TiW3Al2C2 in P-3m1, P-3m1 site ordering, fraction of unlike pairs = 17% by PBEsol -> density of states within about 0.4 eV of the Fermi energy 0.458 states/eV per atom, energy relative to the P3m1 ordering 0.573 meV/atom, modulus of rigidity (Hill average) 124.2 GPa, VRH Young's modulus 310.6 GPa, max. Γ phonon freq. (computed cell) 709.7 cm-1
ordered Sn0.25Si0.25Ge0.5 in Pm by optB86b-vdW -> density of states within about 0.4 eV of the Fermi energy 0.064 states/eV per atom